We ran LAK on r²SCAN geometries on an O atom (bonded to 3 In and 1 Ga; 3.07 Å from the defect) at interstitial H (charge -1; as H on metal; nearest metals In at 1.8 Å, In at 1.8 Å, Ga at 2.7 Å, Ga at 3.1 Å and In at 3.2 Å) in amorphous form of InGaZnO4 (remark: such values missed their lab check; a learned potential made the glass; usually not the lowest form at this charge) and found that its quadrupole coupling C_Q of ¹⁷O is 1.58 MHz.